1. Ga23ReB8N32 in P1: HSE06 calculated band gap with spin-orbit coupling 1.72 eV, density 5.78 g/cm³, energy above competing phases 261 meV/atom